First-principles data

1. Tl2MnSnI6 (space group R3): r2SCAN+U+rVV10 net spin moment 0.00 μB per atom
2. La2MgAu3Sn4 (space group P-4m2): r²SCAN bulk resistivity times mean free path along the axis where the product is largest 93.5 ×10⁻¹⁶ Ω m²
3. Sc₃Rh₂PtGa₃ (space group P6̄2m, No. 189): r²SCAN Vzz(Ga) 3.30 ×10²¹ V/m², asymmetry parameter of the electric field gradient at Ga 0.12, absolute value of the nuclear quadrupole coupling constant of gallium 13.6 MHz, highest pure quadrupole resonance frequency of gallium 6.83 MHz
4. Ta₅W₃ (space group Cmmm, No. 65): r²SCAN shortest Ta–W distance 2.80 Å, nearest-neighbour Ta–Ta distance 2.81 Å
5. YMg3Sn6 (space group P21/m): r²SCAN nearest-neighbour Sn–Sn distance 2.89 Å, shortest Mg–Sn distance 2.93 Å, shortest Y–Sn distance 3.13 Å
6. Fe2HfGe (space group Fm-3m): r²SCAN splitting between the top valence band and the next same-spin band 0.00 eV
7. Zr₅CuGe₃ (space group P6₃/mcm, No. 193): r²SCAN imaginary dielectric function ε2 (interband only) at 0.5 eV 63, imaginary dielectric function ε2 (interband only) at 0.75 eV 23, imaginary dielectric function ε2 (interband only) at 1 eV 19, imaginary dielectric function ε2 (interband only) at 1.25 eV 22, imaginary dielectric function ε2 (interband only) at 1.5 eV 20, imaginary dielectric function ε2 (interband only) at 2 eV 17
8. FeB₂ (space group Pmmn, No. 59): r²SCAN bare intraband plasma frequency ħω_p 2.24 eV, smallest principal Drude plasma energy ħω_p 1.77 eV, lowest plasmon excitation energy 10.03 eV, solar absorptance at zero transmittance 53 %, luminous transmittance of a 10 nm thick film 31 %, hyperbolic bandwidth 0.00 eV